Formula & Case & Functional & Greatest force pulling the Au back [eV/Å] & Rise of the Au at the greatest force [Å] & Angle of its flight from the normal (as the Au comes clear) [degrees] & Kinetic energy of its lateral motion (as the Au comes clear) [eV] & Kinetic energy of the slab (as the Au comes clear) [eV] & Largest displacement in the slab (as the Au comes clear) [Å] \\
\hline
bare Au(100) & recoil ejection of Au from the surface, kick along the outward normal to the Au atom, which has 8 Au-Au bonds to the surface and is outermost, 1.35 nm² cell at 0 K, one trajectory after a recoil of 4.465 eV & r2SCAN molecular dynamics & 1.49 & 1.76 & 0 & 0.00 & 0.25 & 0.18 \\